Calculated properties

Crystal; Space group; System; observed; Functional; Remark; Result
LuF3; Pm-3m; O substituting for F, 1 in 24; -; DD-RSH-CAM; -; "calculated HOMO-LUMO gap 9.272 eV; total spin moment ms of the cell 1 μB; largest local spin magnetic moment μ_spin 0.768 μB"
Sr2NiWO6; I4/m; Zn substituting for Ni, 1 in 4; -; DFT (PBEsol); -; "total spin moment ms of the cell 5.998 μB; largest local spin magnetic moment μ_spin 1.568 μB"
BaCa3Se4; P4/mmm; (110) surface, 12.2 Å film; -; DFT (r2SCAN); -; surface energy σ 0.31 J/m²
L10 NbIr; -; gallium substituting for niobium (Ga_Nb), 1 of 16 replaced; -; DFT (r2SCAN); -; "a-axis lattice constant 2.863 Å; lattice parameter c 3.842 Å; average distance from the impurity site to the 12 nearest atoms 2.796 Å; change in cell volume per atom -0.555 %"
monoclinic Ti5Sn2; C2/m; niobium substituting for titanium (Nb_Ti) (site 1 of 3), 1 of 20 replaced; -; DFT (r2SCAN); -; "a-axis lattice constant 9.740 Å; lattice constant b 3.784 Å; lattice parameter c 6.937 Å; average distance from the impurity site to the 12 nearest atoms 2.943 Å; change in cell volume per atom 0.210 %"
monoclinic In2Sb2Se3Te3; C2/m; 2D sheet, thickness of 2 layers; -; r²SCAN+D3(BJ); -; VBM depth below vacuum 5.41 eV
Pt2In3; P-3m1; (0001) surface, 16.6 Å film; -; DFT (PBEsol); -; density of electronic states g(E) within roughly 0.2 eV on either side of the Fermi level 0.250 states/eV per atom
YScO4; Cm; Ca substituting for Y, 1 in 4; -; hybrid DFT (HSE06); -; "calculated max. energy gap near EF 4.381 eV; calculated HOMO-LUMO gap 0.000 eV; total spin moment ms of the cell 1 μB; largest local spin magnetic moment μ_spin 0.142 μB"
triclinic Hf4SSe4Te3; P1; tantalum substituting for hafnium (Ta_Hf) (next to 2 Se and 4 Te), 1 of 8 replaced; -; r²SCAN+D3(BJ); -; density of electronic states g(E) within roughly 0.4 eV on either side of the Fermi level 0.261 states/eV per atom
hexagonal Ta2AgAl3; P6_3/mmc; (10-10) facet, 9.0 Å thick film; -; r²SCAN+SOC; doubtful: it includes the strain energy of another functional's geometry; surface energy σ 2.17 J/m²
Li2SiO3; Cmc21; (110) surface, 4.7 Å film; -; rigid-ion Morse (force field); -; surface energy σ 1.00 J/m²
rhombohedral Cd3Hg2SeTe4; R3m; (11-20) facet, 6.8 Å thick film; -; hybrid DFT (HSE06); -; "mean distance to the closest neighbouring atom 2.738 Å; distance between the top and bottom atomic planes of the slab 5.050 Å; minimum interatomic distance 2.598 Å"
monoclinic TiMo3S7Se; Pm; tellurium substituting for sulfur (Te_S) (site 6 of 7), 1 of 28 replaced; -; r²SCAN+D3(BJ); -; density of electronic states g(E) within roughly 0.4 eV on either side of the Fermi level 0.298 states/eV per atom
chalcopyrite copper gallium telluride; I-42d; arsenic substituting for copper (As_Cu), 1 of 8 replaced; undoped CuGaTe2 (chalcopyrite, I-42d): band gap = 1.23 eV; hybrid DFT (HSE06); -; "calculated max. energy gap near EF 1.138 eV; calculated HOMO-LUMO gap 1.138 eV"
trigonal ScZr3Zn8; P3m1; magnesium substituting for zirconium (Mg_Zr) (next to 12 Zn and 4 Zr), 1 of 9 replaced; -; DFT (r2SCAN); -; ΔE_sub 0.47 eV
Ca2Pt4CuGe3; P-4m2; -; -; hybrid DFT (HSE06); -; density of electronic states g(E) within roughly 0.4 eV on either side of the Fermi level 0.398 states/eV per atom